| compound | symmetry | method | result |
|---|---|---|---|
| Ti8Al4CO3 | P-3m1, no. 164 | r²SCAN | NN Ti–C separation 2.07 Å; NN Ti–O separation 2.13 Å; NN Ti–Al separation 2.77 Å |
| TlCd2F5 | Cmcm, no. 63 | r²SCAN | NN Cd–F separation 2.21 Å; NN Tl–F separation 2.61 Å |
| Li3MnNp3Se8 | R-3m, no. 166 | r²SCAN | NN Mn–Se separation 2.68 Å; NN Li–Se separation 2.82 Å; NN Np–Se separation 2.88 Å |
| C16H17ClO6 | C2, no. 5 | r²SCAN+rVV10 | NN H–O separation 0.97 Å; NN C–H separation 1.08 Å; NN C–O separation 1.21 Å; smallest carbon–carbon separation d_min 1.33 Å; NN C–Cl separation 1.83 Å |